WC predicts that ordered CsMg₀.₅Cd₀.₅As₀.₂₅P₀.₇₅ in Fmm2 (remark: doubtful: it includes the strain energy of another functional's geometry) has a formation energy from the elements of -0.65 eV/atom.